Task: estimate the result of a mean-field microkinetic model on rev-vdW-DF2 (worse than guessing on published processes) for thermal ALD of Ir on Ir(211) using sequential pulses of Ir(hfac)(CO)₂, O₂ and H₂ (doses: 10 Pa for 2 s then 100 Pa for 10 s then 100 Pa for 10 s, with 5 s purges, hfac: hexafluoroacetylacetonate) (remark: this model missed its lab check; every site acts as a step edge in the model; the precursor already loosens a ligand as it lands; the model has no sink for the precursor's carbon, so any that stays limits growth; etching; that may be false, as this functional puts deposition too far uphill; the outcome rests on a by-product's vapour pressure, which is very unsure; etching may be this functional's error).
Answer: net growth per cycle (GPC) of Ir at 400 °C -2.2 atoms/nm²